First-principles data

PbSnSSe (R3m)
functional: PET-OMAD-S (machine-learned potential)
single-crystal elastic constant C44: 44.63 GPa
Hill-averaged Poisson ratio: 0.298
isotropic aggregate VP: 3.497 km s⁻¹
polycrystalline transverse sound velocity: 1.877 km s⁻¹
ΘD (elastic): 210.7 K

Li2AgCd (F-43m)
functional: GGA-PBEsol
single-crystal elastic constant C44: 32.18 GPa
Hill-averaged Poisson ratio: 0.379